{"compound": "GaAm2SbO7", "space_group": "Imma", "method": "r2SCAN meta-GGA", "other spins edge below the valence band top [eV]": 2.17, "other spins edge above the conduction band bottom [eV]": 0.76}